Calculated properties

Formula  Case  Theory  Remark  Result
reaction CuI* + H* → Cu* + HI* on Al-terminated θ-CuAl2(001) precovered with 19.2 H per nm²  1.46 nm² of surface per periodic cell  r2SCAN+rVV10//rev-vdW-DF2  this method puts whole depositions too far uphill; the surface itself rearranges  reaction energy at infinite separation of the adsorbed species 1.41 eV
surface reaction POF3_ads → PF3_ads + O_ads on single-crystal Rh(100)  -  optB88-vdW//rev-vdW-DF2  not checked against measurements  reaction energy at infinite separation of the adsorbed species -0.45 eV
amorphous Si2N2O surface bearing 1.7 NH2 groups, 3.4 OH groups and 3.4 NH groups per square nanometer  etch step (*NH)(*O)Si(OH)2 + H2O(g) → (*NH)Si(OH)3 + *OH (H2O breaking the Si-O back bond, with a neighbouring group of the surface as the proton's relay; once the site has reacted with 1 H2O), four-coordinate Si site, Si-O = 1.62/1.63/1.66 Å and Si-N = 1.71 Å in the initial state, 1.66 Å bond dissociates, 1.18 nm² periodic cell  RPBE//r2SCAN+rVV10  not checked against measurements; its edge-sharing tetrahedra may be unusually reactive; one patch of a glass that a learned potential made; one site of one small amorphous model; the surface is metastable, as it has a lower form  product energy relative to the separated reactants 0.62 eV
reaction CNH* → NH* + C* on Al-terminated D023-ZrAl3(110)  -  optB88-vdW//rev-vdW-DF2  not checked against measurements  reaction energy at infinite separation of the adsorbed species -1.19 eV
reaction Me-amd* → CH3NC(CH3)NCH2* + H* on Ru(10-15) precovered with 3.0 O per nm²  1.35 nm² cell, Me-amd: N,N'-dimethylacetamidinate  optB88-vdW//rev-vdW-DF2  not checked against measurements  reaction energy at infinite separation of the adsorbed species 0.08 eV
cleavage of adsorbed Rh(PF3)2 to adsorbed Rh(PF3) plus adsorbed PF3 on Si-terminated MnP-type RhSi(011) (b < a < c) precovered to 12.6 Si per nm²  1.58 nm² of surface per periodic cell  r2SCAN+rVV10//rev-vdW-DF2  this method puts whole depositions too far uphill; the search may have missed a lower arrangement of the layer  reaction energy at infinite separation of the adsorbed species -0.14 eV
dissociation of adsorbed Si3H8 into adsorbed SiH3SiH2SiH2 and H on Br-covered, Si-terminated tetragonal MoSi2(112) (6.5 Br nm⁻²)  1.24 nm² of surface per periodic cell  RPBE//rev-vdW-DF2  not checked against measurements; the surface itself rearranges; the layer rearranges into a higher form than its reference, and a lower one may exist; the layer has a lower arrangement that the search missed  reaction energy at infinite separation of the adsorbed species 0.70 eV
reaction Ni(EtCp)2* → Ni(cyclo[C(CHCH3)CHCHCHCH])(EtCp)* + H* on Ni/Si-terminated NiSi(111) precovered with 1.3 (EtCp) per nm²  1.54 nm² of surface per periodic cell  rev-vdW-DF2  this method puts whole depositions too far uphill  reaction energy at infinite separation of the adsorbed species -0.99 eV
2×1-reconstructed Ge(001), otherwise H-terminated  reaction AsH2* + H* → AsH* + H2(g) (elimination from an adsorbed fragment; the group's H leaves with the other site's H) at the two atoms of one dimer (Ge-AsH2 and Ge-H), cell cross-section 2.56 nm² parallel to the surface  r2SCAN+rVV10  not checked against measurements; the path's product lies well above the lowest  ΔE to the non-interacting products (reaction energy) 1.71 eV; reaction energy to the adsorbed products, before desorption 1.68 eV; desorption energy of the gaseous product 0.03 eV
(0001) surface of GaN with an F : top-Ga ratio of 3 : 4  ligand transfer F* + AlCl(CH3)2 → CH3* + AlFCl(CH3), which hands CH3 to a top Ga atom (originally bonded to 3 N and 3 F), simulation cell with a 1.40 nm² cross-section parallel to the surface  HSE06-D3(BJ)//r2SCAN+rVV10  not checked against measurements; the polar slab has an unscreened field  ΔE from separated reactants to adsorbed products, prior to desorption -4.65 eV; reaction energy with the surface in its lowest-energy configuration found, separated reactants to separated products -1.19 eV
dissociation of Al(CH3CH(CH2)CH3)3F* into Al(CH3CH(CH2)CH3)3* and F* on Al/Ru-terminated RuAl(110)  -  rev-vdW-DF2  this method puts whole depositions too far uphill  reaction energy at infinite separation of the adsorbed species -0.25 eV
surface dissociation step CH3C* + * → CH2C* + H* on Si/Ti-terminated Ti5Si3(0001)  -  rev-vdW-DF2  not checked against measurements; the program warned about an electronic state; an adsorbed atom has sunk below the surface  reaction energy at infinite separation of the adsorbed species -0.97 eV